Computed values

With GFN1-xTB (tight binding), we obtain for orthorhombic TaW2MoS8 in Pmm2, No. 25 a density of states within about 0.4 eV of the Fermi energy of 0.279 states/eV per atom, a shear modulus (VRH average) of 30.62 GPa and a polycrystalline Young's modulus (Hill) of 78.62 GPa.

Calculations on trigonal Pb2SnNb3O9 in P-3m1, No. 164 (+1.6% biaxial strain in the (0001) plane) with r2SCAN+SOC yield a density of states within about 0.4 eV of the Fermi energy of 0.384 states/eV per atom.

With DFT-LDA, we obtain for Hf4Ni7Ge6 in Im-3m (+0.8% uniaxial strain along [001]) a density of states within about 0.4 eV of the Fermi energy of 0.737 states/eV per atom.

Calculations on monoclinic Au9InSn2 in P2, No. 3 (+2.4% biaxial strain in the (001) plane) with r²SCAN yield a density of states within about 0.4 eV of the Fermi energy of 0.313 states/eV per atom and a mean in-plane stress σ∥ (positive = tensile) of 1.310 GPa.